Sc4GeTe4 [I4/m] was studied in r2SCAN, where its ρ_calc equals 5.15 g/cm3, its cohesive energy (E_coh) equals 4.43 eV/atom and its density of states at the Fermi level equals 0.349 per eV per atom.
Within r2SCAN, SrLa3Te4 [Cmmm] is found to have a ρ_calc of 6.04 g/cm3, a formation energy with respect to competing phases of 26 meV atom⁻¹ and a density of states at the Fermi level of 0.56 per eV per atom.
Dy2GaSn [P2_1/m] was studied in r²SCAN+rVV10, where its ρ_calc equals 8.50 g/cm3, its formation energy with respect to competing phases equals 7 meV atom⁻¹ and its density of states at the Fermi level equals 0.64 per eV per atom.
ZnMoN2 [P6_3mc] was studied in r2SCAN, where its ρ_calc equals 7.49 g/cm3, its formation energy with respect to competing phases equals 8 meV atom⁻¹ and its cohesive energy (E_coh) equals 4.60 eV/atom.